| crystal | functional | remark | adsorption energy of the adatom attached to the step from the lower terrace, free-atom reference (negative = bound) [eV] |
|---|---|---|---|
| a single Hf adatom at a B step (with a triangular microfacet) of Pt(111) | PBEsol | the same calculation in r2SCAN+rVV10 missed its lab check on metal adatoms; the adatom is metastable, as it's lower once it enters or rearranges the surface | -9.815 |